Simulation summary

| compound | symmetry | case | theory | remark | surface energy [J/m²] |
|---|---|---|---|---|---|
| Sc4WRu5 (1 1 0) | P4/mmm | 6.6 Å thick film | HSE06 | doubtful: it includes the strain energy of another functional's geometry | 2.34 |